* langasite-type Ca3Al3NbSi2O14: r2SCAN meta-GGA (remark: signs depend on the cell's orientation) piezoelectric charge coefficient d11 -3.5 pC/N, piezoelectric charge coefficient d14 7.5 pC/N
* calcium ruthenium oxide (Ca3RuO6) in P21/c, monoclinic: r2SCAN meta-GGA V/N 13 Å^3/atom